At the ωB97M-V//ωB97X-D3(BJ) level, IrF6 + BCl3 → IrClF5 + BCl2F (gas-phase ligand exchange) (remark: not checked against measurements; strong spin-orbit coupling is left out) shows an enthalpy of reaction at 298 K of -91.1 kJ/mol, a ΔGr at 1 bar and 100 °C of -100.3 kJ/mol, a ΔGr at 1 bar and 200 °C of -102.8 kJ/mol, a ΔGr at 1 bar and 300 °C of -105.1 kJ/mol and a ΔGr at 1 bar and 400 °C of -107.5 kJ/mol. At the HSE06 level, interstitial H in amorphous InGaZnO4 (cooled at 270 K/ps) (mean over 5 sites with 1 Ga around the site, Fermi level at the conduction band minimum, against ½H2) (remark: a learned potential made the glass; not checked against measurements) shows an E_form at charge -1 (only hydride sites included at charge -1) of 0.83 eV. According to harmonic transition-state theory on r2SCAN+rVV10//rev-vdW-DF2, the surface reaction PO(ads) → O(ads) + P(ads) on Si-terminated NiSi2(111) (remark: the same calculation in rev-vdW-DF2 missed its lab check on barriers) has a log10 k_fwd (s⁻¹) at 200 °C of 3.6, a log10 k_fwd (s⁻¹) at 300 °C of 5.3, a log10 k_fwd (s⁻¹) at 400 °C of 6.5 and a log10 of the backward rate constant in site⁻¹ s⁻¹ at 300 °C and unit coverages of 6.9. At the transition-state theory on rev-vdW-DF2//r2SCAN+rVV10 level, the reaction O-H* + AlMe2Cl → O-AlMeCl* + CH4 (first ligand exchange) on α-Al2O3(0001), hydroxylated, 15.3 bridging OH groups/nm² (1.37 nm² slab cell) (remark: r2SCAN+rVV10 missed its lab check on barriers) shows a log10 k (s⁻¹) for barrier crossing from the adsorbed state, 100 °C of 6.0, a log10 k (s⁻¹) for barrier crossing from the adsorbed state, 200 °C of 7.4, a log10 k (s⁻¹) for barrier crossing from the adsorbed state, 300 °C of 8.3 and a log10 k (s⁻¹) for barrier crossing from the adsorbed state, 400 °C of 8.9. According to PBEsol + Boltzmann transport with a constant mean free path, hexagonal KAu5 (P6/mmm) (DFT-r2SCAN optimised crystal structure) (remark: the same calculation in r2SCAN missed its lab check) has a low-field ordinary Hall constant at 295 K for a field applied along the a direction (positive if hole-like) of -2.03 ×10⁻¹⁰ m³/C, a low-field ordinary Hall coeff. (295 K, B ∥ c, n-type negative) of -4.14 ×10⁻¹⁰ m³/C and an ordinary Hall coefficient R0 in the weak-field limit at 295 K, averaged over directions (negative for electron-like carriers) of -2.73 ×10⁻¹⁰ m³/C. According to r2SCAN+rVV10 on rescaled PBEsol geometries, the step (edge ∥ [011]) on the (100) surface (Al termination) of cubic RuAl (Pm-3m) (unreconstructed, one layer high, from the vicinal (2 -1 1) surface with terraces 4.2 Å wide, third lowest-energy edge termination in PBEsol at midway chemical potentials, whose least coordinated atom is Ru with 8 neighbours, with 1 fewer Al atom per period than the crystal and its terraces would have) (remark: this method missed its lab check; run without spin, though a magnetic state lies lower) has a ledge energy per edge period with μ at the mean of its pure-element bounds of 2436 meV, a step energy per unit length at chemical potentials midway between the pure-element limits of 577.8 meV/Å, a ledge energy per edge period in equilibrium with a pure ruthenium reservoir of 1735 meV and a ledge energy per edge period in equilibrium with a pure aluminum reservoir of 3136 meV. At the r2SCAN on r2SCAN+rVV10 geometries level, substitutional Y_Hf defect at the (010) 180° domain wall of Pca2_1 HfO2 (with the tetragonal pattern kept and the polar layers in register, at -1% biaxial strain across the polar axis, charge -1, defect at (0, 0, 0) of the non-polar parent's cell, one defect per 53 Å² of wall, wall moving with oxygen staying in its cation tetrahedron) (remark: not checked against measurements; uncorrected for its images' field, which can attract the wall) shows a largest overall uphill energy for the domain wall to get past the defect, easier of the two directions of 0.439 eV and a highest overall energy barrier for domain-wall motion past the defect in the harder direction of 0.471 eV. At the rev-vdW-DF2 level, SiCl adsorbed on Si-terminated tetragonal WSi2(112) (simulation cell of 1.24 nm² in the surface plane) (remark: not checked against measurements; the surface itself rearranges) shows an adsorbate formation energy, averaged over all adsorbates at 6.4/nm², with respect to SiH4(g), HCl(g) and H2(g) of -1.25 eV and an adsorbate formation energy, averaged over all adsorbates at 10.5/nm², with respect to SiH4(g), HCl(g) and H2(g) of -0.99 eV. According to HSE06 + Boltzmann transport with a constant mean free path, Ti8C5 (R-3m) (r2SCAN structure) (remark: the same calculation in r2SCAN missed its lab check) has a low-field ordinary Hall constant at 295 K for a field applied along the a direction (positive if hole-like) of 2.47 ×10⁻¹⁰ m³/C, a low-field ordinary Hall coeff. (295 K, B ∥ c, n-type negative) of 4.60 ×10⁻¹⁰ m³/C and an ordinary Hall coefficient R0 in the weak-field limit at 295 K, averaged over directions (negative for electron-like carriers) of 3.18 ×10⁻¹⁰ m³/C. At the r2SCAN-D4//ωB97X-D3(BJ) level, the gas-phase EI fragmentation C2H3Cl + e⁻ → [C2H3]⁺ + Cl + 2e⁻ (parent molecule: chloroethylene) shows a thermodynamic energy threshold E_thr at 0 K of 12.67 eV. At the HSE06-D3(BJ)//r2SCAN+rVV10 level, the reaction [C2F3O2]* + Hf(NMe2)4 → NMe2* + [C2F3O2]Hf(NMe2)3 (Hf(NMe2)4 = tetrakis(dimethylamido)hafnium) at a full inhibitor layer of CF3COOH (bound by CF3COOH + OH* → C2O2F3* + H2O; 3.4 per nm²), less one molecule per cell, on amorphous SiO2 film surface with an areal OH density of 4.1/nm² (lateral cell area: 1.45 nm²) (remark: not checked against measurements; one patch of a glass that a learned potential made; the separated products may be too high; the slab has a lower form) shows a reaction energy between isolated reactants and isolated products of -0.84 eV. At the PBEsol ΔSCF on r2SCAN+rVV10 geometries level, a surface O atom (bonded to 2 H and Zn; donating 2 H bonds to O; 0.5 Å above the adsorbate-free surface's top heavy atom) beside reacted acetic acid (split into C2H3O2 (on Zn) and H (on O)) on hydroxylated (0001) slab of wurtzite ZnO (bridging OH: 5.6 nm⁻²) (coverage 0.92 × 10¹⁴ cm⁻²) (remark: the slab has an unscreened polarization field; the slab's own field lowers the top's lines by roughly 0.2 eV against the substrate's; other products may be lower) shows an O 1s core-level binding energy (CLBE, from the surface's pre-adsorption vacuum level, aligned to one measured peak) of 536.22 eV and an O 1s relative binding energy (substrate line set to zero) of 2.69 eV. At the rev-vdW-DF2 level, Mg in place of one Al atom 2.2 Å below the Al/Rh-terminated RhAl(110) surface (remark: this method missed its lab check on pure metals) shows a Mg_Al defect formation energy with chemical potentials from solid Mg and solid Al of 0.99 eV and an energy of segregation from the corresponding site 4.3 Å deep to this site (negative if favorable) of 0.21 eV. At the rev-vdW-DF2 on r2SCAN+rVV10 geometries level, Ir/1H-WS2 monolayer with one upper-face S monovacancy (one Ir atom, no substrate) (remark: not checked against measurements; from below, a trap on the path costs more to leave) shows a penetration barrier from above, relative to the landing site of 4.79 eV and a penetration barrier from below, relative to the landing site of 2.28 eV. At the rev-vdW-DF2 on r2SCAN+rVV10 geometries level, the reaction Si-O + H2 → Si-H + H-O of one molecule with one Si-O bond in organosilicate glass (SiCOH) with CH2 as a quarter of its bridges (modelled as Si32C16O48H32) (at one 1.63 Å bond picked for a low transition state, with the attacked Si bonded to 3 O and 1 C, and the leaving O to 2 Si at an angle of 127° to the bond) (remark: not checked against measurements; the glass is a bond-switching model) shows a pre-reactive complex energy relative to the separated reactants (free molecule and empty glass) of -0.06 eV. According to HSE06, an oxygen vacancy paired with a boron-for-magnesium substitution (V_O–B_Mg) in rock-salt MgO (energetically preferred configuration in each charge state) (remark: not checked against measurements) has a lower bound over defect orientations of the formation energy change per unit tensile biaxial strain in the (001) plane, charge +3, Fermi level at VBM of -210 meV/%, a largest (most positive) strain derivative of the formation energy among defect orientations, (001) biaxial tension, charge state +3, Fermi level at the valence band maximum of -114 meV/%, a strain sensitivity of the defect formation energy under [110] uniaxial tensile stress, signed minimum over orientations (q = +3, Fermi level at VBM) of -122 meV/% and an upper limit over orientations of the formation energy vs. tensile strain slope, uniaxial stress along [110], charge +3, Fermi energy at the valence band edge of -35 meV/%. At the r²SCAN level, In on Mo's site at the coherent twin boundary on (112) in Mo (Im-3m) (remark: not checked against measurements) shows an E_seg at the site nearest the fault plane, negative for binding of -0.197 eV and a minimum segregation energy among sites near the fault, negative if attractive of -0.200 eV. At the LC-ωPBE-D3(BJ)/SMD//B3LYP-D4 level, Si–Sn bond cleavage in SiF3-SnH3 (a cluster model of SiGeSn) by HF2⁻ in aqueous solution (associative pathway, 3 additional explicit waters, etchant concentration 1 mol/L) (remark: this method missed its lab check; the change with temperature is unreliable; rough, as its top isn't a saddle) shows a log₁₀(k_TST/s⁻¹) per bond (80 °C, [etchant] = 1 M) of 7.5. According to LDA, tetragonal ZrO2:Ce (P42/nmc, Ce at 6.25% of cations) (in-plane lattice fixed to the polar phase's (001) plane at -1% biaxial strain, most stable orientation of this phase, one Zr30Ce2O64 special quasirandom structure) (remark: the same calculation in r2SCAN+rVV10 missed its lab check) has a relative energy with respect to the ferroelectric Pca2_1 film of -4.8 meV per formula unit. According to transition-state theory with Eckart tunneling on PW6B95-D3(BJ)//ωB97X-D3(BJ), the gas-phase reaction SiCl(CH3)3 + Si(OH)(OSiH3)3 → Si(OH)(CH3)3 + SiCl(OSiH3)3 (second reactant: a molecular model of a lone silanol; surface modeled: silica) (remark: not checked against measurements; a lower saddle may exist) has a log10(k∞/cm³ molecule⁻¹ s⁻¹) at 100 °C of -30.3, a log10(k∞/cm³ molecule⁻¹ s⁻¹) at 200 °C of -27.6, a log10(k∞/cm³ molecule⁻¹ s⁻¹) at 300 °C of -25.7 and a log10(k∞/cm³ molecule⁻¹ s⁻¹) at 400 °C of -24.4. According to r²SCAN, a Zn atom (bonded to 3 O and 1 H; to 4 O without the defect; 1.86 Å from the defect) at an O vacancy holding one H (charge +1; as H on metal; the missing O was bonded to 1 In, 1 Ga and 1 Zn; nearest metals Ga at 1.8 Å, Zn at 2.0 Å, In at 2.5 Å, Zn at 3.3 Å and In at 3.8 Å) in amorphous In-Ga-Zn-O (In:Ga:Zn = 5:1:6) (remark: such values missed their lab check; a learned potential made the glass) has a ⁶⁷Zn quadrupolar coupling constant C_Q of 25.0 MHz and an EFG asymmetry parameter η of 0.18. According to harmonic transition-state theory on r2SCAN+rVV10//rev-vdW-DF2, the reaction NH2* + NH* → NH3* + N* on Mo/N-terminated β-Mo2N(001) (remark: the same calculation in rev-vdW-DF2 missed its lab check on barriers; the program warned about an electronic state) has a log10 of the backward rate constant in site⁻¹ s⁻¹ at 300 °C and unit coverages of 6.0. According to PBE0-D3(BJ)//ωB97X-D3(BJ), the gas-phase ion-pair formation e⁻ + RuMe2 → RuMe⁺ + CH3⁻ + e⁻ (remark: not checked against measurements; a ground state's spin is unsure) has a thermodynamic energy threshold E_thr at 0 K of 9.82 eV. At the harmonic transition-state theory on r2SCAN+rVV10//rev-vdW-DF2 level, the reaction AlH2* → AlH* + H* on Rh(111) (remark: the same calculation in rev-vdW-DF2 missed its lab check on barriers; the slab's lower magnetic state isn't used) shows a log10 of the backward rate constant in site⁻¹ s⁻¹ at 300 °C and unit coverages of 12.8.